First-principles data

| crystal | symmetry | case | theory | enthalpy relative to the wurtzite phase [meV per atom] |
|---|---|---|---|---|
| zinc-blende CdS | F-43m | at 3 GPa | PET-MAD-S 1.6 (machine-learned potential) | 4.27 |